Computed values

| formula | space group | theory | result |
|---|---|---|---|
| AgSeO3 | P-1 | r²SCAN+rVV10 | hole effective mass m$_{h}$* at 12° from the b* axis 2.0 m₀; hole effective mass at 2° from [101] 6.5 m₀; hole effective mass at 25° from [10$\bar{1}$] 16 m₀ |
| KSrCrO$_{4}$ | Pnma | r²SCAN+U | effective hole mass parallel to b 2.3 m₀; c-axis hole effective mass 4.1 m₀; hole mass along the a-axis 8.0 m₀ |
| C11H15Cl2NO2 | P21 | r²SCAN+rVV10 | hole mass along the a-axis 8.7 m₀; effective hole mass parallel to b 10 m₀ |
| Li$_{3}$MoCl$_{6}$ | P$\bar{3}$1c | r²SCAN+U | ab-plane hole mass 4.2 m₀; c-axis hole effective mass 3.1 m₀ |
| Ca$_{2}$MgO$_{3}$ | P$\bar{3}$m1 | r²SCAN | ab-plane hole mass 2.0 m₀; c-axis hole effective mass 1.0 m₀ |
| C$_{5}$H$_{4}$N$_{2}$O$_{4}$Zn | P2$_{1}$/c | r²SCAN+rVV10 | effective hole mass parallel to b 3.0 m₀; hole effective mass m$_{h}$* normal to the (001) plane 5.5 m₀; hole mass along the a-axis 38 m₀ |
| C$_{22}$H$_{32}$N$_{4}$O$_{4}$ | P$\bar{1}$ | r²SCAN+rVV10 | hole eff. mass (2° from a) 4.5 m₀; hole effective mass m$_{h}$* at 10° from the b* axis 32 m₀ |
| (NH$_{4}$)$_{3}$KCu$_{2}$Cl$_{8}$·4H$_{2}$O | P$\bar{4}$ | r²SCAN+rVV10 | ab-plane hole mass 2.3 m₀; c-axis hole effective mass 3.6 m₀ |
| Cs$_{2}$ThIBr$_{5}$ | I4mm | r²SCAN+rVV10 | ab-plane hole mass 2.0 m₀; c-axis hole effective mass 0.91 m₀ |
| Nd$_{6}$N$_{3}$S$_{4}$Br | Pnma | r²SCAN | effective hole mass parallel to b 0.73 m₀; hole mass along the a-axis 5.8 m₀ |
| perovskite NaNiF$_{3}$ | - | r²SCAN+U | effective hole mass parallel to b 5.8 m₀; hole mass along the a-axis 6.5 m₀; c-axis hole effective mass 7.1 m₀ |
| Tm(OH)$_{2}$Cl | P2$_{1}$/m | r²SCAN+rVV10 | hole eff. mass (8° from a) 0.70 m₀; hole mass 8° off the ab-plane normal 3.4 m₀; effective hole mass parallel to b 4.1 m₀ |
| Sm$_{2}$SiO$_{4}$Se | Pbcm | r²SCAN | effective hole mass parallel to b 0.33 m₀; hole mass along the a-axis 22 m₀ |
| Li$_{3}$Hg$_{2}$SbO$_{6}$ | C2/m | r²SCAN | effective hole mass parallel to b 0.99 m₀; hole eff. mass (20° from a) 1.4 m₀; hole mass 20° off the ab-plane normal 2.9 m₀ |
| C$_{8}$H$_{18}$MnN$_{16}$O$_{6}$ | P$\bar{1}$ | r²SCAN+rVV10 | m$_{h}$* (5° from b) 45 m₀ |
| C$_{15}$H$_{8}$Cl$_{4}$N$_{2}$O | P$\bar{1}$ | r²SCAN+rVV10 | hole effective mass m$_{h}$* at 9° from the b* axis 1.8 m₀; hole eff. mass (6° from a) 9.2 m₀ |